Computed values

Compound  Space group  Case  Method  Volume [Å³/atom]
NiPdGe2  Pmn21  2 + 2 superlattice  MACE-MPA-0 (machine-learned potential)  15.2